Computed values

GAM predicts that Sb substituting for Se in Zn4S2SeTe (space group I-4) (1 in 5) has a net spin moment of the cell of 0.996 μB and a largest spin moment on one atom of 0.210 μB.
vdW-DF-cx predicts that Sb at the P position (Sb_P) in Fe2P2O7 (space group C2/m) (site fraction 1/6) has a net spin moment of the cell of 24 μB and a largest spin moment on one atom of 3.651 μB.
HISS gives Cd at the Ag position (Cd_Ag) in CrAg3Se4 (space group P-43m) (dopant: Cd, 8.33%) a net spin moment of the cell of 5.014 μB and a largest spin moment on one atom of 2.861 μB.
PBEsol gives a neutral vacancy on the Y sublattice (V_Y) (site 2 of 2) in ordered YSc0.5In0.5N2 (space group C2/m) (simulation box of 32 atoms) (remark: doubtful: the cell isn't fully relaxed) a net spin moment of the cell of 2.299 μB and a largest spin moment on one atom of 0.340 μB.
AM05 gives neutral La on the Ba site (La_Ba) in Ba2LaTaO6 (space group R-3) (simulation box of 30 atoms) (remark: doubtful) a net spin moment of the cell of 0.243 μB and a largest spin moment on one atom of 0.053 μB.
PBEsol+U predicts that Fe at the Ni position (Fe_Ni) in NiBiF5 (space group C2/c) (site fraction 1/4) (remark: not the ground state) has a net spin moment of the cell of 10 μB and a largest spin moment on one atom of 3.683 μB.
SOGGA11 predicts that Cr at the Ir position (Cr_Ir) in Ca4IrO6 (space group R-3c) (site fraction 1/4) (remark: doubtful: the moment doesn't fit the electron count, so bands are partly filled on this k-mesh) has a net spin moment of the cell of 2.189 μB and a largest spin moment on one atom of 2.206 μB.
LDA gives Te at the Sb position (Te_Sb) in BaMg2Sb2 (space group C2/c) (site fraction 1/16) (remark: doubtful) a net spin moment of the cell of 0.001 μB and a largest spin moment on one atom of 0.001 μB.
r2SCAN gives neutral Sc on the Hf site (Sc_Hf) in MgSc2HfO6 (space group R3) (simulation box of 40 atoms) a net spin moment of the cell of 0.999 μB and a largest spin moment on one atom of 0.141 μB.
HSE06 predicts that a neutral vacancy on the Nb sublattice (V_Nb) (site 4 of 5) in Nb14WFe (space group P4/mmm) (simulation box of 32 atoms) (remark: doubtful) has a net spin moment of the cell of 2.156 μB.
AM05 gives a neutral O interstitial in RbAgSiF6 (space group P312) (27-atom cell) a net spin moment of the cell of 1.999 μB and a largest spin moment on one atom of 0.866 μB.
r2SCAN predicts that a neutral vacancy on the Ca sublattice (V_Ca) in CaPdO3 (space group Cmcm) (simulation box of 30 atoms) has a net spin moment of the cell of 2 μB and a largest spin moment on one atom of 0.327 μB.